the strontium–xenon neutral-atom pair in isolation (lowest state found, V(r)/(Z_1Z_2e²/4πε_0r)) was studied in scalar-relativistic r2SCAN (remark: not checked against measurements), where its Coulomb screening function at an internuclear distance of 0.8 Å equals 0.0169, its Coulomb screening function at an internuclear distance of 0.9 Å equals 0.0122, its Coulomb screening function at an internuclear distance of 1 Å equals 0.00921, its Coulomb screening function at an internuclear distance of 1.1 Å equals 0.00709, its Coulomb screening function at an internuclear distance of 1.2 Å equals 0.00549 and its Coulomb screening function at an internuclear distance of 1.3 Å equals 0.00427. Within r2SCAN+rVV10//rev-vdW-DF2, the decomposition of adsorbed Si2H6 to adsorbed SiH3SiH2 and adsorbed H on silicon-terminated C54 TiSi2(111) with 8.8 preadsorbed bromine atoms per square nanometer (lateral cell area: 1.36 nm²) (remark: the same calculation in rev-vdW-DF2 missed its lab check on clean surfaces' barriers; the layer has a lower arrangement that the search missed; the surface itself rearranges; the search may have missed a lower arrangement of the layer; may include a further rebuilding of the surface; the layer is metastable; it binds differently on the clean surface) is found to have a change in transition-state energy from the clean surface, with both energies relative to the gas of 1.90 eV. Within r2SCAN molecular dynamics, the recoil ejection of CuCl from the surface of clean Cu(111) surface after addition of 4.6 Cl/nm² (kick along the outward normal to the group CuCl as a whole with ligands that it shared with its neighbours, which has 9 Cu-Cu and 2 Cl-Cu bonds to the surface and whose Cu lies 1.82 Å below the highest atom, 0.66 nm² cell at 0 K, one trajectory after a recoil of 5.135 eV) is found to have a perpendicular kinetic energy E⊥ of CuCl at 16.71 fs of 4.54 eV, a perpendicular kinetic energy E⊥ of CuCl at 34.4 fs of 3.73 eV, a perpendicular kinetic energy E⊥ of CuCl at 56.17 fs of 2.80 eV, a perpendicular kinetic energy E⊥ of CuCl at 79.01 fs of 2.01 eV, a perpendicular kinetic energy E⊥ of CuCl at 106.93 fs of 1.30 eV and a perpendicular kinetic energy E⊥ of CuCl at 142.66 fs of 0.79 eV. Within rev-vdW-DF2, W in place of one Mo atom 1.2 Å below the Si-terminated hexagonal MoSi2(10-11) surface (remark: this method missed its lab check on pure metals) is found to have a substitution energy of W for Mo relative to bulk W and bulk Mo of 0.47 eV and an energy change on moving the impurity to this site from an equivalent site 4.6 Å below the surface of -0.02 eV.